Calculated properties

With transition-state theory on r2SCAN on r2SCAN+rVV10 geometries, we obtain for one Xe atom in amorphous phase of SiO2 (remark: not checked against measurements; a learned potential made the glass; uncertain by an order of magnitude or more; a real film may be far more permeable) a lg P at 25 °C (permeability P in mol/(m·s·Pa), dilute permeant, median over 5 cells) of -62.5, a lg P at 200 °C (permeability P in mol/(m·s·Pa), dilute permeant, median over 5 cells) of -44.8, a lg P at 400 °C (permeability P in mol/(m·s·Pa), dilute permeant, median over 5 cells) of -35.8 and a lg P at 900 °C (permeability P in mol/(m·s·Pa), dilute permeant, median over 5 cells) of -26.7.